Calculations on the vacancy–P complex (VN–PSi) in β-N4Si3 (charge -1, spin 1/2, on the N site with 3 Si at a mean 1.74 Å, about C1 symmetry, nucleus: Si with 3 N at 1.80 to 1.81 Å, 2.69 Å from the atom with the most spin) with PBEsol on HSE06 geometries (remark: this charge is never the stable one; the isotropic part lacks core polarization) yield an isotropic hyperfine interaction with the ²⁹Si nucleus of -405 MHz and an anisotropic part b of the silicon-29 hyperfine interaction (where A∥ = a + 2b) of -18.4 MHz.
Calculations on the Br-loss channel forming AlHBr⁻ in DEA to gaseous AlHBr2 with B2GP-PLYP-D3(BJ)//ωB97X-D3(BJ) (remark: not checked against measurements) yield a thermochemical onset at 0 K of 2.68 eV.
With DFT-HSE06, we obtain for a vacancy on the O sublattice (VO) in hexagonal La2O3 (space group P-3m1, trigonal) (global-minimum configuration found for each charge state) (remark: not checked against measurements) a (0/+) donor level above the valence band of 4.15 eV, a dε(+1/0)/dP, referenced to the VBM of 17 meV/GPa and a linear pressure coefficient of E_CBM − ε(+1/0) of -11 meV/GPa.
With LAK on r2SCAN geometries, we obtain for an H atom (neighbours Ga at 1.69 Å (which has 4 O), In at 1.93 Å (5 O); nearest O at 2.55 and 2.64 Å) at an O vacancy holding one H (charge -1; as H on metal; the missing O was bonded to 1 In and 2 Ga; nearest metals Ga at 2.0 Å, In at 2.1 Å, Ga at 2.2 Å, Ga at 2.6 Å and Ga at 3.4 Å) in amorphous phase of In-Ga-Zn-O with 2:3:1 cation stoichiometry (remark: such values missed their lab check, which had only other elements; a learned potential made the glass; it may ionize in a larger cell; metals trap two of the electrons, and in HSE06 such forms are almost never as stable as charge +1) an electric quadrupole coupling constant C_Q of the ²H nucleus of 0.072 MHz and a η_Q of 0.21.
With LDA on r2SCAN+rVV10 geometries, we obtain for a shorted capacitor of tetragonal (P4mm) PbTiO3 (001) between Pt(001) electrodes (17 cation planes thick, ending in TiO2, fcc Pt strained to fit the film, abrupt single-domain model, with Nb in place of all the outermost cations at its top interface, polarized toward the top interface) (remark: not checked against measurements) a change in electron barrier height at the top interface relative to the stoichiometric interface of 0.37 eV.
Calculations on B1 MgO with 4 substitutional Be on the Mg sublattice per 16-formula-unit supercell ((001)-oriented film, -1% biaxial epitaxial strain, one SQS supercell, P1 symmetry, a_pc ≤ b_pc) with DFT-PBEsol (remark: not checked against measurements; includes local shifts around the defects) yield an average Mg polar off-centering along a of 0.040 Å, an average polar displacement of Mg along b of 0.046 Å, a mean Mg polar displacement along the c axis of 0.079 Å and an ionic contribution to the polarization based on formal charges of 49.7 μC/cm².
Calculations on the gas-phase reaction SiClI3 → SiClI2 + I with PBE0-D3(BJ) yield a ΔH_r(T = 298 K) of 271.9 kJ/mol and a ΔrS at 298 K, 1 bar of 150 J/(mol K).
With transition-state theory on r2SCAN+rVV10, we obtain for bis(cyclopentadienyl)dihydridomolybdenum adsorbed on a full inhibitor layer of acetylacetone (enol) (bound by Hacac → C5H7O2* + ½ H2; 3.3 per nm²), less one molecule per cell, on bare Mo(110) (1.54 nm² cell) (remark: not checked against measurements; with estimated vibrations) an Arrhenius E_a for molecular desorption at 250 °C of 0.71 eV, a log10(ν_des / s⁻¹) for desorption of the intact molecule at 250 °C of 17.0, a log10 k_des (k_des in s⁻¹) for desorption of the intact molecule at 150 °C of 8.5, a log10 k_des (k_des in s⁻¹) for desorption of the intact molecule at 250 °C of 10.2 and a log10 k_des (k_des in s⁻¹) for desorption of the intact molecule at 350 °C of 11.2.
Calculations on an O atom (bonded to 3 In; 2.82 Å from the defect) at an O vacancy (charge 0; the missing O was bonded to 3 In; nearest metals In at 1.5 Å, In at 2.0 Å, In at 2.3 Å, In at 3.4 Å and In at 3.6 Å) in amorphous In2O3 with HSE06 on r2SCAN geometries (remark: such values missed their lab check; a learned potential made the glass; it may ionize in a larger cell) yield a C_Q(¹⁷O) of 4.71 MHz.
With DFT-PBEsol, we obtain for substitutional Mo on the Al site (MoAl) in alpha-Al2O3 (neutral defect with 3 unpaired electrons) a nearest-neighbor Mo–O distance (3 O atoms) of 2.03 Å, a force constant k of the Mo–O stretch (3 nearest O atoms) of 12.4 eV/Å², an interatomic distance r between Mo and its 4th–6th closest O atoms of 2.08 Å and a bond-stretching force constant k between Mo and its 4th through 6th closest O atoms of 9.0 eV/Å².
With ωB97M-V//ωB97X-D3(BJ), we obtain for the gas-phase oxidative addition Pt(acac)2 + H2O → PtH(acac)2(OH) (acac: acetylacetonate) (remark: this method missed its lab check on transition metals' reaction enthalpies; a species has a lower, rearranged form) a ΔH_r(T = 298 K) of 108.5 kJ/mol, a ΔG_r at 1 bar and 100 °C of 158.9 kJ/mol, a ΔG_r at 1 bar and 200 °C of 172.7 kJ/mol, a ΔG_r at 1 bar and 300 °C of 186.3 kJ/mol and a ΔG_r at 1 bar and 400 °C of 199.8 kJ/mol.
Calculations on wurtzite Al0.67Sc0.33N with 16.7% La on the cation sublattice ((0001)-oriented film at +3% biaxial strain, single Al24Sc16La8N48 special quasirandom structure) with r2SCAN+rVV10 (remark: this method missed its lab check) yield an electromechanical coupling coefficient k_t² of 20.2 %.